Calculated properties

Q: What does r2SCAN+rVV10 give for Bi2OS2 (C2/m, no. 12) (at 300 kelvin)?
A: The median speed of the phonons responsible for heat conduction along the hardest heat-flow direction is 0.93 km s⁻¹ and the median lifetime of the phonons responsible for heat conduction along the hardest heat-flow direction is 17 ps.

Task: estimate the r²SCAN result for Ag2PdO2 (Immm, no. 71) (at 300 kelvin).
Answer: median group velocity of heat-carrying phonons along the direction of highest thermal conductivity 3.5 km s⁻¹ and median phonon scattering time for heat-carrying modes in the direction of best heat conduction 2.1 ps

Task: estimate the r2SCAN+rVV10 result for PtTe2F (C2/m, no. 12) (at 300 kelvin).
Answer: median group velocity of heat-carrying phonons along the direction of highest thermal conductivity 1.9 km s⁻¹ and median phonon scattering time for heat-carrying modes in the direction of best heat conduction 12 ps

Q: What does r²SCAN give for KIn(SeO3)2 (Pnma, no. 62) (at 300 kelvin)?
A: The median speed of the phonons responsible for heat conduction along the hardest heat-flow direction is 1.5 km s⁻¹ and the median lifetime of the phonons responsible for heat conduction along the hardest heat-flow direction is 11 ps.

Task: estimate the r²SCAN result for layered perovskite KLaTiO4 (at 300 kelvin).
Answer: median speed of the phonons responsible for heat conduction along the hardest heat-flow direction 1.8 km s⁻¹ and median lifetime of the phonons responsible for heat conduction along the hardest heat-flow direction 17 ps

Task: estimate the r2SCAN+rVV10 result for La2Br5 (P2_1/m, no. 11) (at 600 kelvin).
Answer: median group velocity of heat-carrying phonons along the direction of highest thermal conductivity 1.3 km s⁻¹ and median phonon scattering time for heat-carrying modes in the direction of best heat conduction 4.7 ps

Task: estimate the r2SCAN+U result for BaNi2(PO4)2 (R-3, no. 148) (at 300 kelvin).
Answer: median speed of the phonons responsible for heat conduction along the hardest heat-flow direction 1.9 km s⁻¹ and median lifetime of the phonons responsible for heat conduction along the hardest heat-flow direction 14 ps

Task: estimate the r²SCAN result for RbTmO2 (R-3m, no. 166) (at 600 kelvin).
Answer: median speed of the phonons responsible for heat conduction along the hardest heat-flow direction 1.7 km s⁻¹ and median lifetime of the phonons responsible for heat conduction along the hardest heat-flow direction 5.3 ps